According to r²SCAN, tetragonal FePd₂Au in P4/mmm, no. 123 has an electrons per atom (filled shells, Fe 3d) of 6.4, a band centre from the Fermi level (filled shells, Fe 3d) of -3.94 eV, an electrons per atom (filled shells, Pd 4d) of 9.4, a band centre from the Fermi level (filled shells, Pd 4d) of -2.84 eV, an electrons per atom (filled shells, Au 5d) of 9.7 and a band centre from the Fermi level (filled shells, Au 5d) of -4.74 eV.
According to r²SCAN, La2Ni4Ge3As in P4mm has an electrons per atom (filled shells, As 4p) of 3.7 and a band centre from the Fermi level (filled shells, As 4p) of -4.08 eV.
At the r2SCAN+U level, CsBaMnO4 in Pnma shows an electrons per atom (filled shells, O 2p) of 5.0 and a band centre from the valence band top (filled shells, O 2p) of -2.84 eV.
At the r²SCAN level, ScTaGa in P4/nmm shows an electrons per atom (filled shells, Sc 3d) of 1.7, a band centre from the Fermi level (filled shells, Sc 3d) of -1.47 eV, an electrons per atom (filled shells, Ta 5d) of 4.0, a band centre from the Fermi level (filled shells, Ta 5d) of -1.77 eV, an electrons per atom (filled shells, Ga 4s) of 1.2 and a band centre from the Fermi level (filled shells, Ga 4s) of -6.50 eV.
According to r²SCAN, monoclinic Sr₂MgReO₆ in C2/m, no. 12 has an electrons per atom (filled shells, Re 5d) of 4.1, a band centre from the Fermi level (filled shells, Re 5d) of -6.50 eV, an electrons per atom (filled shells, O 2p) of 5.1 and a band centre from the Fermi level (filled shells, O 2p) of -4.65 eV.
At the r2SCAN+rVV10 level, monoclinic RbCoOSe in P2₁, no. 4 shows an electrons per atom (filled shells, Se 4p) of 4.7 and a band centre from the valence band top (filled shells, Se 4p) of -2.46 eV.
At the r²SCAN level, monoclinic Bi₂(O₂)F₆ in P2₁/c, no. 14 shows an electrons per atom (filled shells, Bi 6s) of 1.9, a band centre from the valence band top (filled shells, Bi 6s) of -7.38 eV, an electrons per atom (filled shells, Bi 6p) of 1.0, a band centre from the valence band top (filled shells, Bi 6p) of -3.94 eV, an electrons per atom (filled shells, O 2p) of 3.7 and a band centre from the valence band top (filled shells, O 2p) of -4.74 eV.
At the r2SCAN+rVV10 level, monoclinic C₁₄H₁₁CsO₄ in C2/c, no. 15 shows an electrons per atom (filled shells, O 2p) of 4.7 and a band centre from the valence band top (filled shells, O 2p) of -2.76 eV.